First-principles data

1. scandium telluride Sc2Te3, isolated sheet: HSE06 theoretical maximum bandgap in the neighbourhood of the Fermi energy 1.120 eV, theoretical E_LUMO − E_HOMO 1.120 eV
2. orthorhombic Pd-Ni compound PdNi2 (100) (space group No. 71), 5.3 Å thick film: BLYP D(E) averaged from about 0.2 eV below to about 0.2 eV above EF 1.990 states/eV per atom, spin polarisation in the vicinity of the Fermi level -84.67 %, maximum local spin moment 0.855 μB
3. Ti2CO (space group R-3m), (11-20) surface, 7.5 Å film: LDA surface energy γ 3.20 J/m^2
4. trigonal Al2GaP2As (11-20) (space group No. 156), 3.9 Å thick film: HSE06@PBE theoretical bandgap 2.84 eV
5. tetragonal Li3Cl2I (100) (space group No. 139), 7.8 Å thick film: HSE06 electron affinity (EA) 1.65 eV
6. Zr2SnSiO8 (space group I-4m2): PBE εs 36.6
7. monoclinic HfNbMo2Co4Si4 (space group No. 6): SevenNet-l3i5 (machine-learned potential) S-wave velocity of the polycrystalline material 2.997 km/s, ΘD (elastic) 423.4 K
8. orthorhombic hafnium tantalum tungsten carbide Hf3TaWC5 (space group No. 44): PBEsol D(E) averaged from about 0.4 eV below to about 0.4 eV above EF 0.293 states/eV per atom, mixing enthalpy with respect to Immm Ta4WC5 and Immm Hf4WC5 -7.461 meV atom⁻¹
9. trigonal tantalum molybdenum nitride TaMoN2 (10-10) (space group No. 164), 9.9 Å thick film: rev-vdW-DF2 theoretical bandgap 0.00 eV
10. monoclinic ordered Mg0.5Hg0.25Zn0.25S (space group No. 6): PBEsol length of lattice vector a 6.868 Å, b 3.981 Å, cell length c 6.941 Å, theoretical density 4.117 g cm⁻³, average nearest-neighbor distance ⟨dNN⟩ 2.394 Å, average bond length from Hg to its 4 closest atoms 2.532 Å
11. tetragonal ordered Zr0.5Ti0.5O2 (space group No. 119), substitutional Nb impurity at the Ti site (NbTi), biaxial ε∥ = -1% on (001), doping level 1/5: LDA (remark: doubtful) total spin magnetic moment of the cell 0.111 μB, maximum local spin moment 0.017 μB
12. K, (110) film, about 11 Å thick, with Cs for the outermost K: PBE work function φ 2.21 eV
13. Fe3Ni2 (space group C2/m), (110) surface, 3.8 Å film: PBEsol average nearest-neighbor distance ⟨dNN⟩ 2.298 Å, slab thickness between the outermost nuclei 2.469 Å, minimum distance between any two atoms 2.285 Å
14. trigonal InGa2AsSb2 (space group No. 156): PBEsol length of lattice vector a 4.317 Å, cell length c 10.63 Å
15. SnSe2 (space group I-42d), (110) surface, 22.3 Å film: PBE+D3(BJ) (remark: doubtful: it includes the strain energy of another functional's geometry) surface energy γ 0.57 J/m^2
16. monoclinic ordered Cd0.25Zn0.75O (010) (space group No. 8), 8.3 Å thick film: PBE electron affinity (EA) 4.66 eV
17. rhombohedral ordered In0.5Al1.5O3 (space group No. 146), neutral vacancy on the Al sublattice (VAl) (site 1 of 3), supercell size: 40 atoms: PBE total spin magnetic moment of the cell 3 μB, maximum local spin moment 0.308 μB
18. orthorhombic SnS (space group No. 62): LDA E_form -0.60 eV per atom [observed: formation enthalpy = -100 kJ/mol (298 K)]
19. orthorhombic Ba2SrHf2TiO9 (space group No. 65): PBEsol (remark: doubtful) orientationally averaged effective hole mass (harmonic average) 1.429 mₑ
20. β-Mn2V2O7 (space group C2/m), (110) surface, 5.1 Å film: PBE+U (remark: doubtful: it includes the strain energy of another functional's geometry) surface energy γ 0.53 J/m^2
21. orthorhombic Pd-Pt-Cd-Zn compound PdPtCd4Zn2 (space group No. 25), neutral vacancy on the Zn sublattice (VZn) (next to 8 Cd, 2 Pd and 2 Zn), supercell size: 32 atoms, reference: pure elements: SevenNet-l3i5 (machine-learned potential) formation energy 0.05 eV
22. Ca2CuO2Br2, sheet: PBEsol (remark: doubtful) D(E) averaged from about 0.4 eV below to about 0.4 eV above EF 0.114 states/eV per atom
23. BN, substitutional C impurity at the N site (CN) in a sheet, 1-in-16 replacement: PBE electron affinity (EA) 4.85 eV
24. rhombohedral Zn3GeO4 (11-20) (space group No. 160), 6.8 Å thick film: SevenNet-0 (machine-learned potential) surface energy γ 0.39 J/m^2
25. monoclinic cadmium chloride CdCl2 (space group No. 12), substitutional In impurity at the Cd site (InCd), 1-in-12 replacement: PBEsol+D3(BJ) total spin magnetic moment of the cell 0.999 μB, maximum local spin moment 0.273 μB
26. Pb5S4Se (space group I4/mmm), (100) surface, 4.2 Å film: LDA VBM depth below vacuum 5.02 eV
27. HfZrTi2O8 (space group P2), neutral Hf-on-Ti antisite (site 1 of 2), 24-atom cell, from the pure elements: PBEsol formation energy -0.76 eV
28. CoSbS (space group P213), N substituting for S, 1 in 8: r2SCAN length of lattice vector a 5.776 Å, mean dopant–neighbour distance over the 4 closest atoms 2.211 Å, volumetric strain based on volume per atom -2.597 %
29. cubic ordered Zn0.5Hg0.5In2S4 (space group No. 216): revPBE volume per atom 23.6 Å³/atom
30. orthorhombic CdZnGeS4 (space group No. 74): PBEsol+D3 volume per atom 19.6 Å³/atom
31. orthorhombic titanium niobium germanide TiNbGe2 (space group No. 65): r2SCAN D(E) averaged from about 0.4 eV below to about 0.4 eV above EF 0.516 states/eV per atom
32. tetragonal ordered LiFeP0.5As0.5 (space group No. 99), substitutional Mg impurity at the Li site (MgLi) (next to 4 As, 4 Fe and 1 P), 12.5% Mg substitution: PBE D(E) averaged from about 0.4 eV below to about 0.4 eV above EF 0.515 states/eV per atom